Computed values

Within r2SCAN ΔSCF on r2SCAN+rVV10 geometries, a C atom (in C2H6Ga; bonded to 3 H and Ga; one of 2 alike) of the adsorbed product of the step N-H* + GaMe3 → N-GaMe2* + CH4 on (10-10)-oriented GaN whose outermost Ga atoms each carry one NH2 and whose outermost N atoms each carry one H (coverage 1.01 per nm²) (remark: its lab check passed, but had no case like this; the product may have lower forms) is found to have a C 1s core ionization energy (relative to the vacuum level of the surface with no adsorbate, calibrated using one experimental peak) of 287.96 eV. Within HSE06 ΔSCF on r2SCAN+rVV10 geometries, a C atom (bonded to 2 H and 2 C) of intact adsorbed EtCOOH on bare monoclinic ZrO2(-111) (coverage 0.75 per nm²) (remark: its lab check passed, but had no case like this; at best metastable, as a reacted form is lower; a bond of the surface opens) is found to have a C 1s core ionization energy (relative to the vacuum level of the surface with no adsorbate, calibrated using one experimental peak) of 289.95 eV. A C atom (bonded to 3 F and C) of intact adsorbed CF3COOH on bare Co(0001) surface (coverage 1.19 per nm²) was studied in PBEsol ΔSCF on r2SCAN+rVV10 geometries (remark: its lab check passed, but had no case like this), where its C 1s core-level binding energy relative to E_F (calibrated against one experimental peak) equals 291.31 eV. A C atom (in C5H7NiO2; bonded to 3 H and C; one of 2 alike) of the adsorbed product of the step Si-H* + Ni(acac)2 → Si-Ni(acac)* + Hacac on Si(100)-(2×1), with one H on each dimer atom (coverage 0.85 per nm²) was studied in HSE06 ΔSCF on r2SCAN+rVV10 geometries (remark: its lab check passed, but had no case like this; the product may have lower forms), where its C 1s core ionization energy (relative to the vacuum level of the surface with no adsorbate, calibrated using one experimental peak) equals 289.78 eV.